Computed values

[HSE] beta-Ga2O3 (space group C2/m), Tc on Ga's site, in its lowest form at each charge (remark: the supercell may bias an open shell's anisotropy; not checked against measurements): minimum principal component of the elastic dipole tensor for q = 0 (positive = expansive) = 3.6 eV, intermediate eigenvalue of the elastic dipole tensor in charge state 0 (positive for lattice expansion) = 4.9 eV, maximum eigenvalue of the elastic dipole tensor Pij for q = 0 (positive = expansive) = 7.5 eV
[GGA-PBEsol] ZnO (zinc oxide), Coᵢ center, most stable configuration on the diffusion path (remark: a rival form or path lies close; the supercell may bias an open shell's anisotropy; not checked against measurements): P_min (q = +2, EF at VBM), lowest principal value of the elastic dipole tensor Pij (P > 0 for expansion) = 9.3 eV, middle eigenvalue of the elastic dipole tensor, charge state +2, EF at the valence band maximum (positive for lattice expansion) = 14.0 eV, most positive principal value of the elastic dipole tensor for charge state +2, Fermi level pinned at the VBM (positive for an expansive defect) = 14.0 eV
[HSE] InGaZnO₄ (IGZO) (space group P2/m), W(In)–Li(Zn) center, ordered cation sublattice, most stable configuration taken separately for each charge state (remark: not checked against measurements): P_min (q = +2, EF at VBM), lowest principal value of the elastic dipole tensor Pij (P > 0 for expansion) = -8.3 eV, middle eigenvalue of the elastic dipole tensor, charge state +2, EF at the valence band maximum (positive for lattice expansion) = 3.4 eV, most positive principal value of the elastic dipole tensor for charge state +2, Fermi level pinned at the VBM (positive for an expansive defect) = 12.2 eV
[HSE] bixbyite indium oxide, Fᵢ–F(O) center, most favourable atomic arrangement for each defect charge (remark: not checked against measurements): minimum principal component of the elastic dipole tensor for q = 0 (positive = expansive) = 4.0 eV, intermediate eigenvalue of the elastic dipole tensor in charge state 0 (positive for lattice expansion) = 9.5 eV, maximum eigenvalue of the elastic dipole tensor Pij for q = 0 (positive = expansive) = 10.5 eV
[HSEsol] alpha-quartz silica, Sc(Si) center, most favourable atomic arrangement for each defect charge (remark: the supercell may bias an open shell's anisotropy; not checked against measurements): minimum principal component of the elastic dipole tensor for q = 0 (positive = expansive) = 1.0 eV, intermediate eigenvalue of the elastic dipole tensor in charge state 0 (positive for lattice expansion) = 1.8 eV, maximum eigenvalue of the elastic dipole tensor Pij for q = 0 (positive = expansive) = 9.7 eV
[r²SCAN] HfZrO₄ (HZO) (space group Pc), Zn(Hf) center, chemically ordered alloy, most stable configuration at every charge state (remark: not checked against measurements): P_min (q = -2, EF at VBM), lowest principal value of the elastic dipole tensor Pij (P > 0 for expansion) = -0.2 eV, middle eigenvalue of the elastic dipole tensor, charge state -2, EF at the valence band maximum (positive for lattice expansion) = 5.2 eV, most positive principal value of the elastic dipole tensor for charge state -2, Fermi level pinned at the VBM (positive for an expansive defect) = 7.3 eV
[r²SCAN] GaN (gallium nitride), Kᵢ center, most stable configuration on the diffusion path (remark: not checked against measurements): P_min (q = +1, EF at VBM), lowest principal value of the elastic dipole tensor Pij (P > 0 for expansion) = 23.3 eV, middle eigenvalue of the elastic dipole tensor, charge state +1, EF at the valence band maximum (positive for lattice expansion) = 25.3 eV, most positive principal value of the elastic dipole tensor for charge state +1, Fermi level pinned at the VBM (positive for an expansive defect) = 35.1 eV
[GGA-PBEsol] CaF2-type cobalt disilicide, Vac(Co)–Ta(Co) center, most stable configuration on the diffusion path (remark: not checked against measurements): algebraically smallest eigenvalue of Pij, the elastic dipole tensor (positive if the crystal expands) = 7.4 eV, middle principal value of the elastic dipole tensor Pij (positive = expands the crystal) = 12.0 eV, elastic dipole tensor, max. principal value (> 0 for expansion) = 12.2 eV
[r²SCAN] HfSiO₄ (hafnium silicate) (space group I4₁/amd), Vac(Hf)–F(O) center, most favourable atomic arrangement for each defect charge (remark: not checked against measurements): P_min (q = -3, EF at VBM), lowest principal value of the elastic dipole tensor Pij (P > 0 for expansion) = 10.2 eV, middle eigenvalue of the elastic dipole tensor, charge state -3, EF at the valence band maximum (positive for lattice expansion) = 12.4 eV, most positive principal value of the elastic dipole tensor for charge state -3, Fermi level pinned at the VBM (positive for an expansive defect) = 21.5 eV
[r²SCAN] α-alumina (space group R3̄c), C(O) center, most favourable atomic arrangement for each defect charge (remark: the supercell may bias an open shell's anisotropy; not checked against measurements): minimum principal component of the elastic dipole tensor for q = 0 (positive = expansive) = 4.2 eV, intermediate eigenvalue of the elastic dipole tensor in charge state 0 (positive for lattice expansion) = 4.7 eV, maximum eigenvalue of the elastic dipole tensor Pij for q = 0 (positive = expansive) = 16.6 eV
[RPBE] rock-salt TiN (space group Fm-3m), Sn on Ti's site next to a vacancy of Ti, in the lowest form on its migration path (remark: a rival form or path lies close; not checked against measurements): algebraically smallest eigenvalue of Pij, the elastic dipole tensor (positive if the crystal expands) = 5.8 eV, middle principal value of the elastic dipole tensor Pij (positive = expands the crystal) = 6.8 eV, elastic dipole tensor, max. principal value (> 0 for expansion) = 7.6 eV
[r²SCAN] 4H-SiC (space group P63mc), Tc on Si's site, in its lowest form at each charge (remark: not checked against measurements): P_min (q = -1, EF at VBM), lowest principal value of the elastic dipole tensor Pij (P > 0 for expansion) = 8.4 eV, middle eigenvalue of the elastic dipole tensor, charge state -1, EF at the valence band maximum (positive for lattice expansion) = 8.4 eV, most positive principal value of the elastic dipole tensor for charge state -1, Fermi level pinned at the VBM (positive for an expansive defect) = 11.9 eV